Computed values

DFT (PBEsol) gives Bi incorporated on the Si sublattice (BiSi) in β-trisilicon tetranitride in P6_3/m, No. 176 (-1 charge state, Bi relaxes to an interstitial-like position next to the vacated site) (remark: its small supercell probably lowers the symmetry) a distance from Bi to N (the nearest N among the neighbors of Bi and of its starting site) of 2.17 Å, a stretching force constant between Bi and N (the nearest N among the neighbors of Bi and of its starting site) of 10.2 eV/Å², a distance from Bi to N (the 2nd to 3rd nearest N among the neighbors of Bi and of its starting site) of 2.20 Å, a stretching force constant between Bi and N (the 2nd to 3rd nearest N among the neighbors of Bi and of its starting site) of 8.7 eV/Å², a distance from Bi to N (the 4th nearest N among the neighbors of Bi and of its starting site) of 3.66 Å and a stretching force constant between Bi and N (the 4th nearest N among the neighbors of Bi and of its starting site) of -0.7 eV/Å².